{"compound": "AuSb₁₆F₄₇", "space_group": "No. 1", "method": "optB86b-vdW", "net magnetic moment μ [μB/atom]": 0.00}
{"compound": "LiMg4InO6", "space_group": "Cmmm", "method": "r2SCAN+rVV10", "mass density [g cm⁻³]": 4.51, "energy above the convex hull of competing phases [meV per atom]": 33, "cohesion energy [eV/atom]": 5.04}
{"compound": "Mg₂Zn₂Te₃Se", "space_group": "No. 115", "method": "r²SCAN", "E_form [eV/atom]": -0.90}
{"compound": "TmRh2Ge2", "space_group": "I4/mmm", "system": "(001) surface, another cut", "method": "r²SCAN", "vacuum work function [eV]": 2.89}
{"compound": "NaAlO₂", "space_group": "No. 122", "method": "r²SCAN", "net magnetic moment μ [μB/atom]": 0.00}
{"compound": "TiTa3N4", "space_group": "P-6m2", "system": "dilute Cu solute", "method": "r²SCAN", "enthalpy of dissolution per Cu atom [eV]": 1.63, "ΔH_sol(Cu) at saturation [eV]": 1.63, "ΔV per Cu atom [Å^3]": 0.8, "heat of solution at saturation minus that from the element [eV]": 0.00}
{"compound": "Mg6Nb5O17(PO4)", "space_group": "Cm", "method": "r2SCANh", "E_form [eV/atom]": -2.92}
{"compound": "ZrO₂", "space_group": "No. 148", "observed": "ZrO2 (phase not stated): band gap 5.8 eV", "method": "r²SCAN", "theoretical Eg [eV]": 4.47}
{"compound": "Mg₂CdTe₃", "space_group": "No. 9", "system": "Li_Mg center", "method": "the study of a defect (r2SCAN+rVV10, against HSE06's band edges, with one trapped carrier's self-interaction removed)", "impurity formation energy for a Fermi level at the center of the band gap [eV]": 0.19}
{"compound": "GaVI₂Br", "space_group": "No. 62", "system": "(001) face", "method": "HSE06, as a correction to r2SCAN+rVV10", "HSE06 ionization potential [eV]": 5.53, "EA (HSE06) [eV]": 3.06}
{"compound": "Mg16Ge16Sb31H", "space_group": "P2", "method": "HSEsol", "net magnetic moment μ [μB/atom]": 0.00}
{"compound": "Zr₂TaC₃", "space_group": "No. 71", "method": "r²SCAN", "compression modulus [GPa]": 266}
{"compound": "VTcSi4", "space_group": "P6422", "system": "interstitial H", "method": "r²SCAN", "binding energy for single-H insertion [eV]": -2.09, "ΔV_rel(H_i) [Å^3]": 4.5, "change in total magnetic moment of the cell on adding one H atom [μ_B]": 0.73}
{"compound": "Ca₁₃Pb₂Ti₁₅Tc₂O₄₈", "space_group": "No. 1", "system": "(010) face", "method": "r²SCAN", "remark": "may be polar", "surface energy per unit area [J m⁻²]": 1.07}
{"compound": "VAsO₅", "space_group": "No. 19", "method": "r2SCAN+U", "compression modulus [GPa]": 96}
{"compound": "Sc₅Zr₃N₈", "space_group": "No. 166", "method": "r2SCAN+rVV10", "compression modulus [GPa]": 235}